Compound	Symmetry	Case	Method	E_vac − E_CBM [eV]
(110)-oriented LaNO₄ surface	I4₁/amd	d_slab = 5.0 Å	GGA-PBE	3.25
TiSeS	-	two-dimensional structure	HSE	5.46
SiO2	-	(0001) film, about 9 Å thick	WC	4.75
(100)-oriented BaCdAsF surface	P4/nmm	d_slab = 6.6 Å	rSCAN	2.81